Calculated properties

Q: What does r2SCAN on HSE06 geometries give for a substitutional Pt impurity in Si-I (charge -1, spin 1/2, about C1 symmetry, nucleus: Si with 4 Si at 2.35 to 2.36 Å, 3.73 Å from the atom with the most spin) (remark: not the lowest state that a search found; the ground state is unsure; the isotropic part lacks core polarization)?
A: The isotropic ²⁹Si hyperfine coupling a is -34.4 MHz and the axial ²⁹Si hyperfine coupling b (A∥ = a + 2b) is -3.48 MHz.

Q: What does ωB97M-V/SMD//B3LYP-D4 give for the second transition state in the aqueous cleavage of the Si-O bond of SiF3-OSi(OH)3 (a cluster model of SiO2) by two HF (3 further explicit waters, etchant at 1 mol/L, its parts already together, associative path; at this point: Si-F forms and H transfer)?
A: The Si-O Wiberg bond order (bond to the leaving group) is 0.60, the intrinsic atomic orbital charge on the central Si is 2.02 e, the intrinsic atomic orbital charge on the leaving O is -1.03 e and the Si-F Wiberg bond order (forming bond) is 0.19.

Q: What does DD-RSH-CAM give for Nb on In's site in ZnInGaO4 (R3m)?
A: The emission width at 300 K (hole capture at charge +1) is 0.71 eV.

Task: estimate the transition-state theory on rev-vdW-DF2//r2SCAN+rVV10 result for the reaction [C4H10O3Si]H* + MoO2Cl2 → [C4H10O3Si]MoO2Cl* + HCl at a full inhibitor layer of butyltrihydroxysilane (bound by Si(nBu)(OH)3 + NH2* → SiC4H11O3* + NH3; 3.4 per nm²), less one molecule per cell, on amorphous Si3N4 with 4.3 NH2 and 4.3 NH per nm² (1.16 nm² cell, gas at 10 Pa) (remark: not checked against measurements; its edge-sharing tetrahedra may be unusually reactive; one patch of a glass that a learned potential made; the reference layer relaxed to a lower form; the slab has a lower form; with estimated vibrations).
Answer: log10 of the rate constant of the reaction from the adsorbed state in s⁻¹ (400 °C) 5.6

Q: What does r²SCAN give for a Ga atom (bonded to 5 O; 3.48 Å from the defect) at an O vacancy (charge +2; the missing O was bonded to 2 Ga and 1 Zn; nearest metals Ga at 2.0 Å, Zn at 2.4 Å, Ga at 2.9 Å, Ga at 3.0 Å and Ga at 3.1 Å) in amorphous Ga-Zn oxide (Ga:Zn = 5:1) (remark: such values missed their lab check; a learned potential made the glass; includes a lasting rearrangement of the glass)?
A: The quadrupole coupling C_Q of ⁷¹Ga is -8.5 MHz and the field-gradient asymmetry η is 0.65.

Task: estimate the ωB97M-V//ωB97X-D3(BJ) result for an intermediate of the gas-phase oxidative addition Rh(EtCp) + SiH4 → RhH(EtCp)(SiH3) (S = 1, with both the original and the newly formed bonds) (remark: not checked against measurements).
Answer: enthalpy at 298 K relative to the separated reactants -104.2 kJ/mol

Task: estimate the GGA-PBEsol result for Zr2Au (I4/mmm) (r2SCAN-relaxed structure) (remark: the lattice has imaginary phonons at 295 K in one or more functionals).
Answer: product ρλ of resistivity and mean free path (constant mean free path, along a) 18.7 ×10⁻¹⁶ Ω m², product ρλ of resistivity and mean free path (constant mean free path, along c) 16.8 ×10⁻¹⁶ Ω m² and product ρλ of resistivity and mean free path (constant mean free path, from the conductivity's mean over directions) 18.0 ×10⁻¹⁶ Ω m²

Task: estimate the RPBE//rev-vdW-DF2 result for TiCp2 adsorbed on Al-terminated Al3Ti(110) (remark: the same calculation in rev-vdW-DF2 missed its lab check; a bond is so stretched that an adsorbate may be little more than its pieces; some starts fell apart, so it may be short-lived).
Answer: formation energy (against Ti(s), CH4(g) and H2(g)) 12.20 eV

Task: estimate the optB88-vdW//r2SCAN+rVV10 result for isopropoxodimethylaluminium adsorbed on a full inhibitor layer of (dimethylamino)trimethylsilane (bound by SiMe3(NMe2) → SiC5H14N* + ½ H2; 1.9 per nm²), less one molecule per cell, on Ru (0001), bare (1.57 nm² supercell) (remark: not checked against measurements).
Answer: molecular adsorption energy (negative if bound) -2.06 eV

Q: What does LDA on r2SCAN+rVV10 geometries give for V_O point defect at the 180° DW on (010) in o-HfO2 (Pca2_1) (tetragonal order retained and polar layers in registry across the DW, defect charge +2, site (0.25, 0.75, 0.25) of the nonpolar reference cell, O site coordination 3, 1 defect/106 Å² of DW) (remark: not checked against measurements; uncorrected for its images' field, which can attract the wall)?
A: The size of its energy difference between the two domains is 0.012 eV.

Task: estimate the PBE0-D3(BJ)//ωB97X-D3(BJ) result for the gas-phase dissociation Rh(EtCp)(CO) → Rh(CO) + EtCp (remark: not checked against measurements; a ground state's spin is unsure).
Answer: bond dissociation energy at 0 K 2.93 eV

Task: estimate the r2SCAN+rVV10 result for oxygen-deficient, yttrium-doped ZrO2 in the polar Pca21 structure (compensating vacancies on 3.12% of O sites, dopants on 12.5% of cation sites and filling adjacent cation layers one by one along the c axis) (supercell of Zr28Y4O62, σ_ij = 0 for all components) (remark: the polar phase is strongly distorted).
Answer: effective coordination number of Y 7.0, mean bond length of Y 2.301 Å, effective coordination number of Zr 6.6, mean bond length of Zr 2.144 Å, effective coordination number of O 3.4 and mean bond length of O 2.157 Å

Task: estimate the PBE0-D3(BJ)/SMD//B3LYP-D4 result for aqueous hydrolysis of the silicon–nitrogen bond by H2O in silicon nitride modeled as the Si(NH2)(OH)2-NH2 cluster (pure water, 3 explicit water molecules added, via the associative pathway) (remark: this method missed its lab check).
Answer: Gibbs energy of the reactant complex relative to the separated reactants (25 °C) -0.6 kJ/mol, Gibbs energy of the first transition state relative to the separated reactants (Si-O forms, 25 °C) 51.6 kJ/mol, Gibbs energy of the first intermediate relative to the separated reactants (adduct, 25 °C) 49.1 kJ/mol, Gibbs energy of the second transition state relative to the separated reactants (H transfer, 25 °C) 51.4 kJ/mol, Gibbs energy of the second intermediate relative to the separated reactants (adduct, 25 °C) 49.7 kJ/mol and Gibbs energy of the third intermediate relative to the separated reactants (adduct, 25 °C) -8.5 kJ/mol

Task: estimate the r2SCAN+rVV10//rev-vdW-DF2 result for SiCl2N(CH3)2* dissociation to N(CH3)2* + SiCl2* on Si-terminated WSi2(112) (tetragonal phase) (remark: the same calculation in rev-vdW-DF2 missed its lab check).
Answer: activation barrier from the adsorbed reactant 0.41 eV

Q: What does transition-state theory with Eckart tunneling on PW6B95-D3(BJ)//ωB97X-D3(BJ) give for the gas-phase abstraction BBr3 + H → BBr2 + HBr?
A: The log10 of the rate constant in cm³ molecule⁻¹ s⁻¹ (100 °C, high-pressure limit) is -18.9, the log10 of the rate constant in cm³ molecule⁻¹ s⁻¹ (200 °C, high-pressure limit) is -17.0, the log10 of the rate constant in cm³ molecule⁻¹ s⁻¹ (300 °C, high-pressure limit) is -15.8 and the log10 of the rate constant in cm³ molecule⁻¹ s⁻¹ (400 °C, high-pressure limit) is -14.9.

Q: What does r2SCAN+rVV10 give for the band of the rock of CH3 bonded to N (mixed with the umbrella of CH3 bonded to Si; the highest in wavenumber of 4 such; one mode per cell) at the reacting site before the step O-H* + O-SiMe2(NMe2)* → (O)2SiMe2* + HNMe2 (earlier: SiMe2(NMe2)2 binds at O-H and loses NMe2 as HNMe2) on a-SiO2 surface at a coverage of 4.1 OH/nm² (cell area 1.5 nm²) (remark: not checked against measurements; one small patch, and a learned potential made the glass)?
A: The infrared intensity (per cell, field normal to the surface) is 1.0 km/mol.

Task: estimate the optB88-vdW//rev-vdW-DF2 result for the elementary step CH3O* → HCHO* + H* on the Si-terminated (011) surface of MnP-type RhSi (axes b < a < c) (remark: the same calculation in rev-vdW-DF2 missed its lab check).
Answer: activation barrier from the adsorbed reactant 1.35 eV

Task: estimate the ωB97M-V/SMD//B3LYP-D4 with no outer waters result for aqueous [AlCl(OH)(H2O)4]⁺ (octahedral, singlet).
Answer: intrinsic atomic orbital charge on Al 1.37 e, intrinsic atomic orbital charge on the Cl ligand -0.56 e, mean intrinsic atomic orbital charge per water ligand 0.20 e, intrinsic atomic orbital charge on the hydroxide ligand -0.62 e and intrinsic atomic orbital charge on the most positive H 0.450 e

Task: estimate the r2SCAN+rVV10 result for the reaction O-GaEt2* + H2O → O-GaEt(OH)* + C2H6 (co-reactant's ligand exchange; following O-H* + GaEt3 → O-GaEt2* + C2H6; the grafted Ga is bonded to one O and one OH of the surface) on wurtzite-phase ZnO(0001) ALD starting surface with 5.6 bridging hydroxyls (OH) per nm² (1.08 nm² surface cell) (remark: the polar slab has an unscreened field; the saddle covers only a later part of the step).
Answer: zero-point correction to the activation barrier (from the adsorbed state) -0.12 eV and zero-point correction to the transition-state energy (relative to the separated reactants) 0.02 eV

Q: What does harmonic transition-state theory on RPBE//rev-vdW-DF2 give for the dissociation of TaCl5* into TaCl4* and Cl* on N-terminated ε-TaN(10-11) (remark: it probably has a faster way to split)?
A: The log10 of the forward rate constant in s⁻¹ (200 °C) is 12.3, the log10 of the forward rate constant in s⁻¹ (300 °C) is 12.2, the log10 of the forward rate constant in s⁻¹ (400 °C) is 12.1, the log10 of the backward rate constant in s⁻¹ (300 °C, per site at unit coverages) is -3.0 and the log10 of the reaction probability per collision from the gas (300 °C) is 0.0.

Q: What does r²SCAN give for V_O + F near the Al2O3/Si(001) interface (0.2 Å into the amorphous Al2O3 from interface 1, the upper (001) face of Si against Al2O3) (remark: one site in one model; shallow levels aren't counted)?
A: The stable charge with the Fermi level at the VBM of Si is 1 e and the stable charge with the Fermi level at the CBM of Si is -1 e.

Q: What does optB88-vdW//rev-vdW-DF2 give for the elementary step IrHF5* + * → IrF5* + H* on Ir(111) (remark: the same calculation in rev-vdW-DF2 missed its lab check)?
A: The activation barrier from the adsorbed reactant is 0.11 eV.

Task: estimate the r2SCAN-D4//ωB97X-D3(BJ) result for gaseous W(C6H6)(CO)3 (name: (benzene)tricarbonyltungsten) (remark: not checked against measurements).
Answer: vertical ionization energy 7.51 eV, adiabatic ionization energy 7.41 eV, adiabatic electron affinity 0.62 eV and anion vertical detachment energy 1.10 eV

Task: estimate the LC-ωPBE-D3(BJ)/SMD//B3LYP-D4 result for aqueous hydrolysis of the silicon–nitrogen bond by H2O in silicon nitride modeled as the Si(OH)3-NH2 cluster (no further explicit waters, etchant at 1 mol/L, associative path) (remark: this method missed its lab check).
Answer: Gibbs energy of the reactant complex relative to the separated reactants (25 °C) 8.5 kJ/mol, Gibbs energy of the first transition state relative to the separated reactants (Si-O forms and H transfer, 25 °C) 89.7 kJ/mol, Gibbs energy of the intermediate relative to the separated reactants (adduct, 25 °C) -11.4 kJ/mol, Gibbs energy of the second transition state relative to the separated reactants (Si-N breaks, 25 °C) 3.9 kJ/mol and Gibbs energy of the product complex relative to the separated reactants (25 °C) -38.0 kJ/mol